With r²SCAN on r²SCAN+rVV10 geometries, we obtain for a surface Cu atom (bonded to 9 Cu, and to C and W of the adsorbate; 0.1 Å above the adsorbate-free surface's top heavy atom; one of 2 alike) beside reacted W(CO)6 (split into C5O5W (on Cu) and CO (on Cu)) on pristine copper (111) substrate (surface concentration Γ = 1.14 nm⁻²) (remark: other products may be lower) a Q_Bader of Cu (ground state) of 0.00 e and a final-state Bader charge of Cu, including the core-hole charge of 0.51 e.

With r²SCAN, we obtain for interstitial Cu at the extrinsic stacking fault on (0001) in GaN (space group P63mc) (charge +1) a q_Bader(Cu) at the lowest-energy site in or beside the fault of 0.45 e, a separation between copper and its closest atom at the energetically preferred site within or adjacent to the fault of 2.015 Å, a net atomic charge of Cu from Bader analysis, far from the fault of 0.46 e and a shortest bond length of Cu in the bulk-like region away from the fault of 1.989 Å.

Calculations on an Cu atom inserted into amorphous Sc2O3 (charge state -1, averaged over the lowest-energy site in each cell) with r²SCAN (remark: a learned potential made the glass) yield a QTAIM charge of Cu of -0.38 e and a net spin moment of 0 μ_B.

Calculations on an Cu atom inserted into amorphous Ni60Nb40 (initially placed in the largest voids and relaxed, averaged over sites) with r²SCAN (remark: a learned potential made the glass) yield an electrons lost by Cu at its resting site (Bader analysis) of -0.49 e, an atomic volume of Cu at its relaxed site from Bader analysis of 12.5 Å^3, a magnetic moment of Cu at rest of 0.0 μ_B and a minimum interatomic distance to Cu at its resting site of 2.33 Å.

Calculations on an Cu atom inserted into amorphous SrTiO3 (q = +1, cell-to-cell mean) with r²SCAN (remark: a learned potential made the glass) yield a Bader net charge qB of Cu at the initial site of the migration path of 0.58 e, a M_tot at the migration IS of 0 μ_B, a distance from Cu to its nearest atom at the start of migration of 1.79 Å and a glass strain energy at the initial minimum of the migration path of 0.83 eV.

With r²SCAN, we obtain for one additional Cu atom in a densified amorphous SiO2 network (charge state 0, averaged over the lowest-energy site in each cell) (remark: the glass is a bond-switching model) a QTAIM charge of Cu of 0.60 e and a net spin moment of 1 μ_B.

With r²SCAN, we obtain for substitutional Cu on the Al sublattice at an anti-phase boundary on (110) in RhAl (space group Pm-3m) (R = 1/2[1-11], after in-plane sliding away from the ideal structure) a Bader charge of Cu at the site nearest the fault plane of 0.05 e, a nearest-neighbor distance of Cu on the site nearest the fault plane of 2.58 Å, a net atomic charge of Cu from Bader analysis, far from the fault of 0.14 e, a shortest bond length of Cu in the bulk-like region away from the fault of 2.607 Å and a relaxation volume far from the fault of -1.7 Å^3.

With r²SCAN, we obtain for Cu on Mo's site at the top of the slip by 1/2[11-1] on (112) in Mo (space group Im-3m) a Bader charge of Cu at the site nearest the fault plane of -0.46 e, a nearest-neighbor distance of Cu on the site nearest the fault plane of 2.624 Å, a net atomic charge of Cu from Bader analysis, far from the fault of -0.36 e, a shortest bond length of Cu in the bulk-like region away from the fault of 2.743 Å and a relaxation volume far from the fault of -3.0 Å^3.

With r²SCAN, we obtain for vacancy-mediated Cu diffusion in Re (space group P6_3/mmc) (substituting for Re, as a complex with a vacant Re site) a copper Bader net charge in the minimum-energy state of -0.13 e, a magnetic moment of Cu in the lowest-energy state of 0.0 μ_B, a ground-state relaxation volume of -7.6 Å^3 and a d_min(Cu-Re) in the lowest-energy configuration of 2.70 Å.

With r²SCAN+rVV10, we obtain for single Cu atom on suspended single-layer GaS with one V_S in the top face (adsorbed from below) a QTAIM charge of Cu of 0.56 e, a μ_Cu (Hirshfeld) of 0.00 μ_B, a net spin moment of 1 μ_B and a shortest Cu-S distance of 2.26 Å.

Calculations on an Cu atom inserted into amorphous W4N (initially placed in the largest voids and relaxed, averaged over sites) with r²SCAN (remark: a learned potential made the glass) yield an electrons lost by Cu at its resting site (Bader analysis) of -0.26 e, an atomic volume of Cu at its relaxed site from Bader analysis of 11.6 Å^3, a magnetic moment of Cu at rest of 0.0 μ_B and a minimum interatomic distance to Cu at its resting site of 2.16 Å.

Calculations on one Cu atom on free-standing monolayer 1H-MoSe2 with one Se vacancy in the upper face (where it lands from below) with r²SCAN+rVV10 yield a QTAIM charge of Cu of 0.44 e, a μ_Cu (Hirshfeld) of 0.03 μ_B, a net spin moment of 1 μ_B, a shortest Cu-Se distance of 2.31 Å and a shortest Cu-Mo distance of 2.71 Å.